First-principles data

C11H10N2O4 (P-1) was studied in r2SCAN+rVV10 shifted to the HSE06 gap, where its refractive index extrapolated to infinite wavelength equals 1.76, its high-frequency dielectric constant equals 3.10, its refractive index at a wavelength of 589 nm equals 1.82, its birefringence Δn at long wavelengths equals 0.443, its birefringence at 589 nm equals 0.533 and its Abbe number equals 16.